Computed values

When the reaction O-SiHMe(OEt)* + O3 → O-SiH(OEt)(OOOMe)* (oxidant's insertion; following O-H* + SiHMe(OEt)2 → O-SiHMe(OEt)* + EtOH; the grafted Si is bonded to one O of the surface) on low-cristobalite SiO₂(101) with 4.9 single silanol groups per square nanometre (lateral cell area of 1.63 nm²) is calculated with r2SCAN+rVV10, the d(Si-O) of the new bond, product is 1.67 angstrom and the d(C-O) of the new bond, product is 1.43 angstrom.

We ran r2SCAN+rVV10 on the reaction O-H* + Si2Cl6 → O-Si(SiCl3)Cl2* + HCl (first ligand exchange; SiCl3 = trichlorosilyl) on hydroxylated m-HfO₂(-111) surface with 2.3 nm⁻² terminal OH, 2.3 nm⁻² bridging OH and 2.3 nm⁻² H₂O (lateral cell size 1.31 nm²) (remark: other bonds change too) and found that its d(Si–O) of the new bond in the product is 1.58 angstrom.

When the etch step (*Si)2(*SiH)Si(OH) + H2O2(g) → (*Si)(*SiH)Si(OH)2 + *Si(OH) (H2O2 breaking the Si-Si back bond) on Si(100)-(2×1), with one H on each dimer atom (1.18 nm² cell) is calculated with r2SCAN+rVV10, the d(Si–O), shorter of the two new bonds, product is 1.67 angstrom and the new Si–O bond length in the final state, longer of the two is 1.67 angstrom.